Computed values

Task: estimate the HSE06-D3(BJ)//r²SCAN+rVV10 with a CCSD(T) cluster correction result for the etch step (*Si)(*SiF)2SiF + F(g) → (*SiF)2SiF2 + *Si• (F• breaking the Si-Si back bond) on Si(110) whose top-layer Si atoms each carry one F (1.25 nm² surface cell) (remark: not checked against measurements).
Answer: reaction energy relative to the separated reactants -3.42 eV

Task: estimate the r²SCAN+rVV10 result for the reaction MoO2Cl2 → MoO2Cl2* (between the inhibitors) at a full inhibitor layer of aniline (bound by aniline → C6H6N* + ½ H2; 4.5 per nm²) on clean TiN (100) facet (1.78 nm² supercell) (remark: not checked against measurements).
Answer: adsorbed-product state energy with respect to the isolated reactants -2.87 eV

Task: estimate the RPBE//rev-vdW-DF2 result for the conversion of Co(CH3N(CH2)CH2CH2N(CH3)CH3) to Co plus CH3N(CH2)CH2CH2N(CH3)CH3 (all adsorbed) on a CoSi2(111) slab terminated by Si atoms (remark: this method puts whole depositions too far uphill).
Answer: ΔE of reaction with adsorbates at infinite separation 0.44 eV

Task: estimate the rev-vdW-DF2 result for SiF4* dissociation to SiF3* + F* at the (110) surface of molybdenum (remark: not checked against measurements).
Answer: ΔE of reaction with adsorbates at infinite separation -0.96 eV

Task: estimate the optB88-vdW//rev-vdW-DF2 result for the reaction Si2H6* + F* → SiH3SiH2* + HF* on Si-terminated tetragonal MoSi2(112) (remark: not checked against measurements).
Answer: ΔE of reaction with adsorbates at infinite separation 0.91 eV

Task: estimate the HSE06-D3(BJ)//r²SCAN+rVV10 result for the ligand transfer F* + AlCl(CH3)2 → CH3* + AlFCl(CH3), which hands CH3 to a top Al atom (originally bonded to 3 O and 3 F) on (0001) surface of fluorinated α-Al2O3, 15.3 F atoms/nm² (1.37 nm² surface cell) (remark: not checked against measurements; a surface atom is also pulled from its site).
Answer: energy of the adsorbed products relative to the separated reactants, before desorption 0.50 eV

Task: estimate the r²SCAN+rVV10//rev-vdW-DF2 result for the reaction SiH(CH3)2* → SiHCH3* + CH3* on Cu(111) (remark: not checked against measurements).
Answer: ΔE of reaction with adsorbates at infinite separation 0.72 eV

Task: estimate the optB88-vdW//r²SCAN+rVV10 result for the reaction O-H* + Ru(EtCp)2 → O-Ru(EtCp)* + EtCpH (Ru(EtCp)2 = bis(ethylcyclopentadienyl)ruthenium) at a full inhibitor layer of butanethiol (bound by BuSH + OH* → C4H9S* + H2O; 3.3 per nm²) on amorphous HfO2 surface with an OH density of 6.7 nm⁻² (1.19 nm² supercell) (remark: not checked against measurements; one patch of a glass that a learned potential made; the separated products may be too high).
Answer: net reaction energy with reactants and products at infinite separation 0.85 eV

Task: estimate the r²SCAN on r²SCAN+rVV10 geometries result for the reaction P-O + H2O → P-OH + H-O of one molecule with one P-O bond in borophosphosilicate glass with three B and two P to 14 Si (modelled as Si28B6P4O75) (at one 1.58 Å bond picked for a low product, with the attacked P bonded to 4 O, and the leaving O to 1 P and 1 Si at an angle of 122° to the bond) (remark: the same calculation in r2SCAN+rVV10 missed its lab check on reaction energies; the glass is a bond-switching model; other bonds change too).
Answer: ΔEr with respect to the isolated gas molecule and the empty glass host (exothermic if < 0) -0.59 eV

Task: estimate the RPBE//rev-vdW-DF2 result for CNH2* → CNH* + H* on the Al-terminated θ-CuAl2(001) surface (remark: not checked against measurements).
Answer: ΔE of reaction with adsorbates at infinite separation 0.19 eV

Task: estimate the r²SCAN+rVV10//rev-vdW-DF2 result for the reaction CH3NC(CH3)(O)NCH3* → Me-amd* + O* on Rh(111) (Me-amd: N,N'-dimethylacetamidinate) (remark: not checked against measurements; the slab's lower magnetic state isn't used).
Answer: ΔE of reaction with adsorbates at infinite separation -0.98 eV

Task: estimate the RPBE//rev-vdW-DF2 result for CH2N* -> HCN* + H* on δ-Ni2Si(100) with Ni termination, in the b < a < c setting (remark: not checked against measurements).
Answer: ΔE of reaction with adsorbates at infinite separation 0.32 eV

Task: estimate the r²SCAN+rVV10 result for the reaction BuSH → SBu* + H* (by S-H scission; BuSH = butanethiol) on hydroxylated wurtzite ZnO(0001) (5.6 bridging OH/nm²) (1.08 nm² supercell) (remark: not checked against measurements; other bonds change too; the polar slab has an unscreened field).
Answer: adsorbed-product state energy with respect to the isolated reactants -2.05 eV

Q: What does optB88-vdW//r²SCAN+rVV10 give for the reaction Ru(acac)2(CO)2 → C12H13O6Ru* + H* (by C-H scission; Ru(acac)2(CO)2 = bis(acetylacetonato)dicarbonylruthenium) on W(110) (clean surface) (1.48 nm² supercell) (remark: not checked against measurements)?
A: The adsorbed-product state energy with respect to the isolated reactants is -4.37 eV.

Task: estimate the rev-vdW-DF2 result for the reaction TiF4* + Al* → TiF3* + AlF* on Al-terminated γ-TiAl(110) (remark: this method puts whole depositions too far uphill).
Answer: ΔE of reaction with adsorbates at infinite separation 0.04 eV

Task: estimate the rev-vdW-DF2 result for the Co(NO)_ads → Co_ads + NO_ads step on the Al/Co-terminated CoAl(110) surface (remark: this method puts whole depositions too far uphill; the program warned about an electronic state).
Answer: ΔE of reaction with adsorbates at infinite separation -0.09 eV